{"formula": "ZrC (zirconium monocarbide)", "sg": "No. 225", "case": "germanium diffusion by exchange with a vacancy, on Zr's site, paired with a vacancy of Zr", "xc": "optB86b-vdW on r2SCAN geometries", "remark": "the same calculation in r2SCAN missed its lab check; a lower path may be missing", "diffusion activation energy at constant vacancy concentration [eV]": 1.94}
{"formula": "supported Sn_2 on the bare CoSi₂(111) surface terminated by the Si-Co-Si trilayer", "case": "lowest form found, unreacted with the surface", "xc": "r2SCAN+rVV10", "remark": "this method missed its lab check", "−E_form per atom of the adsorbed cluster, relative to isolated adatoms (positive = stable) [eV]": -0.62, "adatom detachment energy (one atom, final state an isolated adatom) [eV]": -1.25, "average binding energy per atom of the supported cluster, free-atom reference (positive = bound) [eV]": 4.00}
{"formula": "β-Si3N4(0001) with 6.0 NH2 and 6.0 NH per nm²", "case": "band of the N-H stretch of hydrogen-bonded NH2 bonded to Hf and Si (one mode per cell) at the reacting site after the step N-H* + HfBr4 → N-HfBr3* + HBr, 1.5 nm² cell", "xc": "rev-vdW-DF2", "remark": "the product may have lower forms", "average interatomic distance in the bonds that stretch [Å]": 1.044}
{"formula": "Ir(EtCp)(CO)2 + OH → Ir(cyclo[C(CHCH₃)CHCHCHCH])(CO)₂ + H₂O (gas-phase abstraction)", "xc": "ωB97M-V//ωB97X-D3(BJ)", "remark": "this method missed its lab check on transition metals' reaction enthalpies", "enthalpy change of the reaction at 298 K [kJ mol⁻¹]": -117.0, "reaction free energy ΔG at 100 °C and 1 bar [kJ mol⁻¹]": -124.8, "reaction free energy ΔG at 200 °C and 1 bar [kJ mol⁻¹]": -126.8, "reaction free energy ΔG at 300 °C and 1 bar [kJ mol⁻¹]": -128.9, "reaction free energy ΔG at 400 °C and 1 bar [kJ mol⁻¹]": -131.0}